DFT results

compound  space group  system  functional  result
IrTiSi2  P21/m  (010) surface, t_film = 4.0 Å  DFT (PBEsol)  WF 4.92 eV
V3GeN  Cmcm  O-on-N substitution (O_N), site fraction 1/6  DFT (r2SCAN)  lattice parameter a 3.063 angstrom; lattice constant b 9.962 angstrom; lattice parameter c 7.703 angstrom; mean distance between the dopant and its 6 nearest neighbours 2.031 angstrom; change in average atomic volume 0.130 %